First-principles data

* InGaZnO4 (amorphous), Zn atom (bonded to 3 O; to 4 O without the defect; 1.96 Å from the defect) at an O vacancy (charge 0; the missing O was bonded to 2 In, 1 Ga and 1 Zn; nearest metals In at 1.9 Å, Zn at 2.0 Å, Ga at 2.0 Å, In at 2.1 Å and Zn at 3.3 Å): LAK on r2SCAN geometries (remark: such values missed their lab check; a learned potential made the glass) ⁶⁷Zn quadrupole coupling constant (C_Q) 29.2 MHz